DFT results

The reaction HfCp(NMe2)3 → HfCp(NMe2)3* (between the inhibitors; HfCp(NMe2)3 = (cyclopentadienyl)tris(dimethylamido)hafnium) at a full inhibitor layer of 1,3-dimethylimidazol-2-ylidene (bound by IMe + H* → C5H9N2*; 0.8 per nm²) on amorphous HfO2 with 6.7 OH per nm² (1.19 nm² cell, gas at 10 Pa) was studied in transition-state theory on HSE06-D3(BJ)//r2SCAN+rVV10 (remark: not checked against measurements; from a constrained structure, not a true saddle; one patch of a glass that a learned potential made; the product can fall back, so it assumes a further step that takes 1 s; the top may be a constrained point on the way into the layer; with estimated vibrations), where its log₁₀ of the net reaction rate per surface site (s⁻¹) at 150 °C, side reactions ignored equals 2.7, its log₁₀ of the net reaction rate per surface site (s⁻¹) at 250 °C, side reactions ignored equals -1.5 and its log₁₀ of the net reaction rate per surface site (s⁻¹) at 350 °C, side reactions ignored equals -4.3. Within transition-state theory on rev-vdW-DF2//r2SCAN+rVV10, the reaction O-H* + SiHCl3 → O-SiHCl2* + HCl on amorphous SiO2 with 4.1 OH per nm² (1.45 nm² cell, gas at 10 Pa) (remark: this method missed its lab check on sticking probabilities; a lower path may exist; one patch of a glass that a learned potential made; the adsorbed and transition states count from slightly different forms of the surface; the reference surface relaxed to a lower form; the slab has a lower form) is found to have a log₁₀ of the net reaction rate per surface site (s⁻¹) at 150 °C, side reactions ignored of -5.3.